Calculated properties

[HSE06] AgCd2GaSe2S2 (Fmm2) (remark: doubtful: it includes the strain energy of another functional's geometry): energy of mixing from AgCd2GaS4 and AgCd2GaSe4 in the I-42m structure = 6.161 meV/atom